Computed values

According to MS2, As1 Ga2 In1 N1 P1 [Pm] (Pm-ordered, unlike-pair fraction 56%) (remark: doubtful: it includes the strain energy of another functional's geometry) has a total energy with respect to the Pm configuration with 67% unlike-atom pairs of -1.073 meV/atom. According to BLYP, Ag8 Al3 Ga3 [Pm] (Pm-ordered, unlike-pair fraction 58%) (remark: doubtful: it includes the strain energy of another functional's geometry) has a total energy with respect to the Pm configuration with 67% unlike-atom pairs of -0.724 meV/atom.